First-principles data

Within DD-r²SCANH, chalcopyrite CdGeP2 (I-42d) (+0.8% (110) biaxial strain) is found to have a computed bandgap of 1.56 eV. In the lab, unstrained CdGeP2 (chalcopyrite, I-42d) shows a band gap of 1.72 eV (298 K, direct).
Pb3CdSe4 (I4/mmm) (at 4 GPa) was studied in WC, where its volume equals 25.9 Å³/atom.
orthorhombic Ge2STe (Pmc21) was studied in r²SCAN (remark: doubtful: it relaxed to a cell whose proportions differ from the given one's by over 8%), where its formation energy from the elements equals -0.03 eV per atom.
Within r²SCAN, orthorhombic Zr2TaNi4Si4 (Imm2) is found to have an average DOS within approximately ±0.4 eV of the Fermi level of 0.446 states/eV per atom.
orthorhombic Cd3HgTe4 (Fmm2) (ε_[110] = +1.5%, uniaxial) was studied in evGW0@r²SCAN, where its computed smallest valence-to-conduction band gap at the same k-point equals 1.050 eV. In the lab, Cd0.75Hg0.25Te (alloy, F-43m) shows an optical gap of 1.03 eV (film, electrodeposited, annealed at 300 C, optical absorption).
Within HSE, In3AlN3P (P3m1) is found to have a computed bandgap of 0.00 eV.
tetragonal FePdCu2 (I-4m2) was studied in HSE, where its magnetic moment per atom equals 0.87 μB/atom.
orthorhombic Mg2AgCl5 (Cmcm) was studied in PBE0-1/3 (remark: without LO-TO splitting), where its highest-frequency Γ mode without LO–TO splitting equals 331 cm^-1.
tetragonal MnPtPd2 (P4/mmm) was studied in PET-OMat-S (machine-learned potential), where its VRH shear modulus G equals 57.24 GPa, its Young's modulus (Voigt–Reuss–Hill average) equals 152.7 GPa, its c11 equals 194.8 GPa, its c12 equals 132.0 GPa, its c13 equals 131.9 GPa and its c33 equals 195.3 GPa.
Within GGA-PBEsol, BaBi2HfO6 (R3) (+0.75% shear strain between [0001] and [1-100]) (remark: doubtful) is found to have a reciprocal of the direction-averaged inverse hole effective mass of 1.774 m₀.
Within optB88-vdW, orthorhombic CuIrSnSe4 (Imma) is found to have a computed bandgap of 0.39 eV.
rhombohedral Au2CuGe4 (R-3m) was studied in GGA-PBEsol, where its volume equals 18.4 Å³/atom.